HISS predicts that Ni2PdO4 in Cmmm has a net magnetization of 0.00 Bohr magnetons per atom.
r²SCAN+SOC predicts that Tl2Ga3P3S3 in Pm has an E_f of -0.38 eV per atom.
hybrid DFT (HSE06) gives Ga3Al2P3Sb2 in R3m a calculated smallest valence-to-conduction band gap at the same k-point of 0.397 eV.
MACE-MPA-0 (machine-learned potential) gives Nb2IrPt5 in I4/mmm a Voigt–Reuss–Hill shear modulus of 103.1 GPa, an E_Hill of 273.9 GPa, a maximum zone-centre vibrational frequency of the computational cell of 185.5 cm⁻¹, an energy of mixing ΔE_mix (reference states: NbIr3 and NbPt3, both in space group Pm-3m) of -12.07 meV atom⁻¹, a ν (Hill average) of 0.329 and an aggregate compressional wave velocity V_P of 4.761 km/s.
PET-OMat-S (machine-learned potential) gives Pd5Hg in Cmmm a bulk modulus of 146 GPa.
DFT (r2SCAN) gives CaTlSbBr2Cl4 in C2 a calculated smallest valence-to-conduction band gap at the same k-point of 3.408 eV.
LDA (VWN) gives Mo3TiC4 in Cmmm an electronic density of states near the Fermi level (within about 0.2 eV) of 0.500 states/eV per atom.
PBEsol+DMFT gives VCrIr3Ni3 in P-6m2 a calculated energy gap of 0.00 eV.